Computed values

Compound & Symmetry & Functional & Free-carrier plasma frequency [eV] & RMS Fermi velocity [×10⁵ m/s] & ρλ [×10⁻¹⁶ Ω m²] & Minimum plasma energy ħω_p [eV] & Largest principal plasma frequency [eV] & ρλ product along the best axis [×10⁻¹⁶ Ω m²] \\
\hline
Cs3ZnSn4 & Pmmn & DFT-r2SCAN & 1.83 & 4.09 & 60.9 & 0.61 & 2.83 & 25.6 \\